Calculated properties

| Compound | Space group | System | Method | Remark | Result |
|---|---|---|---|---|---|
| Hf<sub>3</sub>O<sub>8</sub>Sn | No. 3 | In<sub>Hf</sub> (site 1 of 3), on 1 of 6 sublattice sites | r2SCAN meta-GGA | doubtful | substitution energy 8.3 eV |
| CuLaMg | No. 189 | neutral V<sub>La</sub>, simulation box of 27 atoms | r2SCAN meta-GGA | - | mean outward shift of the defect site's first shell of neighbours -0.049 Å; largest shift of a host atom 0.352 Å |